Calculated properties

Crystal, Space group, Case, measured, Functional, Energy of formation [eV per atom]
Cu1 Pr1 Se3 Sr1, "Pnma, no. 62", -, -, r2SCAN+rVV10, -1.8
scheelite-type barium molybdate, -, -, "formation enthalpy -373.8 kcal/mol, or -2.702 eV/atom (298 K)", r2SCAN+U, -2.7
Ca2AuCd5, Amm2, no spin, -, r2SCAN meta-GGA, -0.4
Li1 Te6 Ti3, "P-31m, no. 162", -, -, DFT-LDA, -0.8